Within PBEsol, the (100) surface of URh2Ge2 (No. 129) (film 6.2 angstroms in thickness) (remark: not the ground state; doubtful: the cell's symmetry or starting geometry may have kept it from a lower structure) is found to have a specific surface energy of 1.67 J/m². Within PBEsol, the (101) surface of MgSc4Zr (No. 123) (film 12.4 angstroms in thickness) is found to have a specific surface energy of 1.41 J/m². The (0001) surface of Mg4PdAu2 (R-3m) (21.9 Å film) was studied in HSEsol (remark: doubtful: it includes the strain energy of another functional's geometry), where its specific surface energy equals 0.88 J/m². The (10-10) surface of IrPt2 (P-3m1) (7.2 Å film) was studied in HSE06 (remark: doubtful: it includes the strain energy of another functional's geometry), where its specific surface energy equals 2.05 J/m². Within PBEsol, the (11-20) surface of Rh4Co (R-3m) (4.0 Å film) is found to have a specific surface energy of 2.76 J/m². The (110) surface of Ta3NbC (No. 12) (film 12.5 angstroms in thickness) was studied in HSE12s (remark: doubtful: it includes the strain energy of another functional's geometry), where its specific surface energy equals 3.40 J/m². The (010) surface of Rb2ZrCl4Br2 (No. 12) (film 7.2 angstroms in thickness) was studied in r2SCAN+SOC, where its specific surface energy equals 0.09 J/m². Within PET-MAD-S 1.6 (machine-learned potential), the (110) surface of Mg2Zr2Ti (No. 139) (film 8.5 angstroms in thickness) is found to have a specific surface energy of 1.33 J/m². Within PET-MAD-S 1.6 (machine-learned potential), the (001) surface of SrCaInN (No. 63) (film 4.9 angstroms in thickness) is found to have a specific surface energy of 0.62 J/m². Within r2SCAN, the (100) surface of VPd2NiGe2 (P21/m) (6.2 Å film) is found to have a specific surface energy of 0.99 J/m². The (11-20) surface of iridium(VI) oxide (No. 167) (film 12.0 angstroms in thickness) was studied in PBEsol, where its specific surface energy equals 0.94 J/m². Within HSE06, the (101) surface of Ti3RhPt2 (No. 123) (film 10.9 angstroms in thickness) (remark: doubtful: it includes the strain energy of another functional's geometry) is found to have a specific surface energy of 2.13 J/m².